Calculated properties

We ran r²SCAN on Sr substituting for La (17-fold site) in La3Ru2Zn9 in C2/m (1 in 6) and found that its density of states within about 0.4 eV of the Fermi level is 0.604 states/eV per atom.

We ran GAM on Ni7Ti6 in R-3m, #166 and found that its density of states within about 0.4 eV of the Fermi level is 1.189 states/eV per atom.

When Co_Si in AlBaSi2Zn in I-4m2, #119 (x_Co = 25%) is calculated with HSE06, the density of states within about 0.4 eV of the Fermi level is 0.304 states/eV per atom.

We ran r²SCAN on Co_Mn in AlMnRuTi in F-43m, #216 (1 out of 8) (remark: doubtful) and found that its density of states within about 0.4 eV of the Fermi level is 0.675 states/eV per atom, its spin polarisation near the Fermi level is -44.33 %, its net spin moment of the cell is 16.41 μB and its largest spin moment on one atom is 3.340 μB.

We ran HSE06 on Mn5Si3 in P63/mcm, #193 (remark: doubtful: a missing or small moment may come from starting with too little spin, or none) and found that its density of states within about 0.4 eV of the Fermi level is 0.350 states/eV per atom.

When Pb_Mg (next to 12 Mg) in AuMg7 in Fm-3m, #225 (1 out of 56) is calculated with LAK (remark: doubtful), the density of states within about 0.4 eV of the Fermi level is 0.423 states/eV per atom.

We ran r²SCAN on Fe4Pd3Pt2 in Imm2, #44 and found that its density of states within about 0.4 eV of the Fermi level is 0.682 states/eV per atom and its spin polarisation near the Fermi level is -52.77 %.

When P substituting for Te (site 1 of 2) in Pd13Te3 in Fd-3m (1 in 6) is calculated with HSE06, the density of states within about 0.4 eV of the Fermi level is 0.413 states/eV per atom.